Simulation summary

* AuCuSn2 (space group Imm2), (010) facet, 15.8 Å thin film: MACE-MPA-0 (machine-learned potential) surface energy γ 0.76 J m⁻²
* BiSb3Se2TeS3, sheet: GLLB-SC calculated E_g 1.40 eV